crystal  space group  theory  result
double perovskite MoNiBa2O6  Fm-3m, cubic  r2SCAN+U+rVV10  ρ 6.72 g/cc; energy above the lowest-energy combination of other phases -34 meV per atom
PtC8S4F12 (11-1)  P21/c, monoclinic  r2SCAN+D4  γ_surf 0.09 J m⁻²